DFT results

| formula | space group | functional | remark | energy relative to the composition-weighted average of BePbAs2 and BePbP2 in their R3m forms [meV atom⁻¹] |
|---|---|---|---|---|
| Pb2Be2AsP3 | R3m | r²SCAN | doubtful: the cell and its end members may not have kept one structure | 12.93 |
| PbBeAsP | R3m | GGA-PBEsol | doubtful: the cell and its end members may not have kept one structure | 22.21 |